crystal  symmetry  case  theory  remark  result
AlN  P63mc, hexagonal  cleavage fracture on (10-10) planes, wurtzite-type, cleavage plane between layers spaced 1.79 Å apart, exposing aluminum and nitrogen on each face  r2SCAN meta-GGA  on a k-mesh that may miss the band edges  calculated band gap (at a rigid opening of 0.15 Å) 4.83 eV; calculated band gap (at a rigid opening of 0.3 Å) 4.68 eV; calculated band gap (at a rigid opening of 0.45 Å) 4.50 eV; calculated band gap (at a rigid opening of 0.6 Å) 4.27 eV; calculated band gap (at a rigid opening of 0.8 Å) 3.85 eV; calculated band gap (at a rigid opening of 1.05 Å) 3.29 eV
Si  Fd-3m, cubic  (111) cleavage with Ti replacing Si atoms at the fracture plane, 1.95 Ti atoms/nm² (1 per 4 primitive surface cells), charge-neutral supercell, cleaved between atomic layers 2.36 Å apart  r2SCAN meta-GGA  on a k-mesh that may miss the band edges  calculated band gap (at a rigid opening of 0.25 Å) 0.56 eV; calculated band gap (at a rigid opening of 0.45 Å) 0.53 eV; calculated band gap (at a rigid opening of 0.6 Å) 0.50 eV; calculated band gap (at a rigid opening of 0.65 Å) 0.50 eV; calculated band gap (at a rigid opening of 0.9 Å) 0.42 eV; calculated band gap (at a rigid opening of 1.4 Å) 0.00 eV
C  Fd-3m, cubic  tensile loading in the [100] direction, uniaxial stress state  r2SCAN meta-GGA  on a k-mesh that may miss the band edges  calculated band gap (at 27.5% tensile strain) 1.17 eV; calculated band gap (at 30% tensile strain) 0.98 eV; calculated band gap (at 32.5% tensile strain) 0.72 eV; calculated band gap (at 35% tensile strain) 0.34 eV; calculated band gap (at 37.5% tensile strain) 0.00 eV; calculated band gap (at 40% tensile strain) 0.00 eV
MgO  Fm-3m, cubic  under (001)[110] shear, all other stress components relaxed  r2SCAN meta-GGA  on a coarse k-mesh that may miss the band edges  band gap (at r2SCAN's highest stress) 4.21 eV
GaAs  F-43m, cubic  ordered alloy with Be substituting for 1 of 8 Ga atoms, F-43m Ga7BeAs8 cell, zero net charge, (111)[11-2] shear deformation with all other strains free to relax  r2SCAN meta-GGA  on a coarse k-mesh that may miss the band edges  band gap (from the highest filled to the lowest empty level, so zero if the guest adds carriers, at r2SCAN's highest stress) 0.00 eV
GaN  P63mc, hexagonal  B4 structure, tensile axis ∥ [10-11], uniaxial stress state  HSE06 on r2SCAN geometries  on a coarse k-mesh that may miss the band edges  band gap (at r2SCAN's highest stress) 1.61 eV